Simulation summary

We ran r2SCAN+rVV10 on a surface F atom (bonded to Si of the adsorbate; level with the adsorbate-free surface's top heavy atom) beside reacted SiH3(NiPr2) (split into C6H16FNSi (with F from the slab, with no bond to the surface) and H (on Si)) on F/Si(100)-(2×1) (1 ML, one F per dimer atom) (adsorption density 0.85 nm⁻²) (remark: other products may be lower) and found that its F–Si bond length to the adsorbate is 1.63 Å.